| crystal | system | theory | remark | effective charge of a metal atom over its polar displacement [e] |
|---|---|---|---|---|
| SnS-structured monolayer PbGeSSe with Ge and Se uppermost and Pb and S lowermost | geometry optimization started from a polar phase | r²SCAN | not checked against measurements | 4.5 |